Computed values

ωB97M-V/C-PCM//B3LYP-D4 predicts that the reaction in which H$_2$O$_2$ in water oxidizes the indium–nitrogen bond of the InN model cluster InCl$_2$(H$_2$O)-NH$_2$ (reactants plus 3 explicit H2O, etchant conc. 1 M, multistep oxidative route) (remark: this method missed its lab check; the change with temperature is unreliable; probably too high, as this functional overestimates saddles with a long O-O bond; the metal has fewer neighbors than in many solids, so may react far more easily than its film; the metal may hold too few waters; ωB97M-V's barriers on metals are below measured ones) has a log10 of the Eyring rate per bond in s⁻¹ (80 °C, 1 mol/L of etchant) of -8.0. r2SCAN-D4/SMD//B3LYP-D4 gives the aqueous oxidation of the Ge-Ge bond of GeH(SiH3)2-GeH3 (a cluster model of SiGe) by peracetic acid (3 additional explicit water molecules, 1 M etchant, single-step oxidation) (remark: this method missed its lab check; the change with temperature is unreliable; B3LYP-D4 and ωB97M-V disagree, so the saddle may be misplaced; ωB97M-V's barriers for Ge and SiGe are far above those from measured etch rates) a log10 of the Eyring rate per bond in s⁻¹ (80 °C, 1 mol/L of etchant) of -3.1.